First-principles data

With DFT-r2SCAN, we obtain for RuAuZn2 (#123) a density of 12.47 g/cm³, a mean distance to the nearest neighbour of 2.660 Å, a lattice constant a of 4.114 Å, a lattice constant c of 3.373 Å and a mean distance from the Au site to its 12 nearest neighbours of 2.743 Å.

With DFT-PBEsol, we obtain for YPt3Ga4 (#123) a lowest optical phonon at the zone centre (negative if imaginary) of 58.61 cm⁻¹.